Computed values

Within PBEsol, the Ruddlesden-Popper phase Sr$_3$Hf$_2$O$_7$ ((001) film at -2% biaxial strain, space group C2/c) (remark: not checked against measurements) is found to have an elastic strain energy relative to the stress-free state of 90.5 meV per formula unit and a ⟨σ$_∥$⟩ (tension positive) of -3.2 GPa.
The reaction Si-H* + BCl3 → Si-BCl2* + HCl on Si(110), with one H on each top Si atom (1.25 nm² cell) was studied in ωB97M-V//r2SCAN+rVV10 (remark: r2SCAN+rVV10 missed its lab check on barriers), where its activation barrier from the adsorbed state equals 2.25 eV and its E$_{TS}$ − E(separated reactants) equals 1.91 eV.